Simulation summary

crystal & system & method & average effective coordination number of N & d$_{mean}$(N), bond length [Å] \\
\hline
Li/V co-doped rocksalt AlN with 8.33% Li and 8.33% V on the cation sites & σ = 0, single SQS configuration, Al$_{40}$Li$_4$V$_4$N$_{48}$ & r2SCAN+rVV10 & 5.8 & 2.015 \\